DFT results

1. monoclinic Pd3NiSe8 in C2/m: r2SCAN-L (remark: doubtful: it includes the strain energy of another functional's geometry) enthalpy of formation -0.3 eV atom⁻¹
2. rhombohedral CsAcTe2 in R-3m: MS-PBEl (remark: doubtful: it includes the strain energy of another functional's geometry) enthalpy of formation -1.6 eV atom⁻¹
3. monoclinic Y6P5As in C2/m: PET-OMAD-S (machine-learned potential) enthalpy of formation -1.7 eV atom⁻¹
4. tetragonal Zr4RhGe in I422: r2SCAN+SOC (remark: doubtful: it includes the strain energy of another functional's geometry) enthalpy of formation -0.7 eV atom⁻¹
5. cubic TaAlCu4 in F-43m: PET-OMat-S (machine-learned potential) enthalpy of formation 0.1 eV atom⁻¹
6. monoclinic GaAl2As3 in Pm: DFT (r2SCAN) enthalpy of formation -0.6 eV atom⁻¹
7. orthorhombic silver selenogallate: SevenNet-0 (machine-learned potential) enthalpy of formation -0.5 eV atom⁻¹; vs expt.: AgGaSe2 (I-42d): formation enthalpy -239.4 kJ/mol (298 K, EMF)
8. orthorhombic Zr3SnSi in Cmmm: DFT (r2SCAN) enthalpy of formation -0.7 eV atom⁻¹
9. rhombohedral Li4ZnN2 in R-3m: rSCAN (remark: doubtful: it includes the strain energy of another functional's geometry) enthalpy of formation -0.5 eV atom⁻¹
10. monoclinic Cu2ZnGeTeSe3 in Cm: AM05 (remark: doubtful: it includes the strain energy of another functional's geometry) enthalpy of formation -0.2 eV atom⁻¹
11. orthorhombic HfAu4Ga in Cmmm: hybrid DFT (HSE06) (remark: doubtful: it includes the strain energy of another functional's geometry) enthalpy of formation -0.4 eV atom⁻¹
12. tetragonal VW2 in I4/mmm: r2SCAN+rVV10+SOC enthalpy of formation -0.1 eV atom⁻¹
13. tetragonal FeIr2Rh in I-4m2: BEEF-vdW (remark: doubtful: it includes the strain energy of another functional's geometry) enthalpy of formation -0.1 eV atom⁻¹
14. Zr8Cu2FeNi in P422: r2SCAN+rVV10 enthalpy of formation -0.1 eV atom⁻¹
15. KRbAg2O4 in Amm2: AM05 enthalpy of formation -0.7 eV atom⁻¹
16. monoclinic IrPt2S6 in C2/m, freestanding sheet, 1 layer: r2SCAN+SOC (remark: doubtful: it includes the strain energy of another functional's geometry) enthalpy of formation -0.4 eV atom⁻¹
17. orthorhombic Sc3NiZn2 in Cmmm: DFT (r2SCAN) enthalpy of formation -0.4 eV atom⁻¹
18. tetragonal Ti4CoGe3 in I4/mcm: hybrid DFT (HSE06) (remark: doubtful: it includes the strain energy of another functional's geometry) enthalpy of formation -0.5 eV atom⁻¹
19. TiNb2Mo6 in P-31m: TM enthalpy of formation -0.1 eV atom⁻¹
20. trigonal VSn2Se6 in P-31m: PET-OMat-S (machine-learned potential) (remark: doubtful: it includes the strain energy of another functional's geometry) enthalpy of formation -0.4 eV atom⁻¹
21. tetragonal FeCo2Al3 in P4/mmm: DFT (PBEsol) enthalpy of formation -0.5 eV atom⁻¹
22. TiTa4Mo5 in P4/mmm: DFT (r2SCAN) enthalpy of formation -0.2 eV atom⁻¹
23. Lu4CS3 in Cmmm: DFT (r2SCAN) enthalpy of formation -1.9 eV atom⁻¹
24. tetragonal Nb8Sn in I4/mmm: r2SCAN+SOC enthalpy of formation -0.1 eV atom⁻¹